## ordered In0.4Al0.6Sb [R-3m, rhombohedral]
r2SCAN results
heat of formation: 0.00 eV per atom

## W2GaC [P63/mmc, hexagonal]
rSCAN results
remark: doubtful: it includes the strain energy of another functional's geometry
heat of formation: 0.04 eV per atom

## FePb [P6/mmm]
r2SCAN results
heat of formation: 0.31 eV per atom

## Sr5ZnO6 [C2/m]
r2SCAN+D3(BJ)-ATM results
heat of formation: -2.69 eV per atom

## Mg4PdGa [I422, tetragonal]
RPA@r2SCAN results
heat of formation: -0.36 eV per atom

## Cd2Sn2SSe2Te [Pmm2, orthorhombic]
LDA results
remark: doubtful: it includes the strain energy of another functional's geometry
heat of formation: -0.38 eV per atom

## BeZn3SeTe3 [Amm2, orthorhombic]
PBEsol results
heat of formation: -0.44 eV per atom

## HfNbSi2CGe3 [Cm, monoclinic]
MACE-MPA-0 (machine-learned potential) results
heat of formation: 0.05 eV per atom

## Pd6CuAu2Zn3 [Cmmm, orthorhombic]
r2SCAN results
heat of formation: -0.39 eV per atom

## CdZnOS [P4/nmm, tetragonal]
PBEsol results
heat of formation: -0.80 eV per atom

## MgZnSi2As4 [Pc, monoclinic]
LDA results
heat of formation: -0.22 eV per atom

## AcZn2PAs4 [I-42m]
PET-OMat-S (machine-learned potential) results
heat of formation: -0.39 eV per atom

## W2Rh3Zn [P4/mmm, tetragonal]
HSE06 results
remark: doubtful: it includes the strain energy of another functional's geometry
heat of formation: -0.35 eV per atom

## ScSbV2O8 [P2, monoclinic]
LAK results
remark: doubtful: it includes the strain energy of another functional's geometry
heat of formation: -2.57 eV per atom

## Ti4WNi3 [P4/mmm, tetragonal]
HSE06 results
heat of formation: -0.20 eV per atom

## ScZrRh2 [Fm-3m]
r2SCAN results
heat of formation: -0.95 eV per atom

## Nb4ZnSnC2 [P-6m2]
rev-vdW-DF2 results
remark: doubtful: it includes the strain energy of another functional's geometry
heat of formation: -0.42 eV per atom

## ScMg2 [Cmcm, orthorhombic]
HSE06 results
heat of formation: 0.00 eV per atom

## Hf3TiCN3 [P3m1, trigonal]
PET-OMat-S (machine-learned potential) results
heat of formation: -1.47 eV per atom

## KRbNa2Se2 [P4mm, tetragonal]
rSCAN results
remark: doubtful: it includes the strain energy of another functional's geometry
heat of formation: -1.27 eV per atom

## TaNbSi2C4 [P3m1]
PET-OMAD-S (machine-learned potential) results
heat of formation: 0.03 eV per atom

## In3Se [R-3m, rhombohedral]
HSE06 results
remark: doubtful: it includes the strain energy of another functional's geometry
heat of formation: -0.22 eV per atom

## Mg2Cd2Se3Te [Pm]
PET-OMat-S (machine-learned potential) results
heat of formation: -0.87 eV per atom

## BaSrPtBr [P21/m, monoclinic]
r2SCAN results
heat of formation: -1.48 eV per atom

## Rb2NaTcO4 [I-4, tetragonal]
HSE06 results
heat of formation: -1.60 eV per atom

## BaSrSn2Te4 [P2/m, monoclinic]
mBEEF results
heat of formation: -1.04 eV per atom

## CuZn2Ge [P63/mmc, hexagonal]
HSE06 results
heat of formation: 0.13 eV per atom

## Pt4Ag6LiAu [I4/mmm]
MACE-MPA-0 (machine-learned potential) results
heat of formation: -0.07 eV per atom

## Sc2AsSe [P4/mmm, tetragonal]
RPA@r2SCAN results
heat of formation: -1.66 eV per atom

## WRuSi2 [P-6m2, hexagonal]
BEEF-vdW results
heat of formation: -0.21 eV per atom

## Ti3VCN3 [Pmm2, orthorhombic]
SevenNet-l3i5 (machine-learned potential) results
heat of formation: -1.38 eV per atom

## ordered Sn0.25Si0.75 [Cm, monoclinic]
optB88-vdW results
remark: doubtful: it includes the strain energy of another functional's geometry
heat of formation: 0.11 eV per atom